Computed values

Calculations on the magnesium-magnesium pair (Mg_Cu–Mg_Cu) in cubic cuprous oxide (Pn-3m) with HSE06 (remark: the host may rearrange around Mg_Cu–Mg_Cu(0); shallow levels aren't counted) yield a lowest stable charge state q_min of 0 e.
Calculations on the cadmium-vacancy pair (Cd_In–v_In) in zincblende indium phosphide with HSE06 (remark: Cd_In–v_In can rearrange into a lower defect; shallow levels aren't counted) yield a lowest stable charge state q_min of -3 e.